Simulation summary

Calculations on the (110) surface of Lu2Zr2O7 [C2/m] (10.9 Å film) with r2SCAN yield an EA of 2.82 eV.

Calculations on the (010) surface of Sr5SnSe6 [C2/m] (13.1 Å film) with LDA yield an EA of 1.43 eV.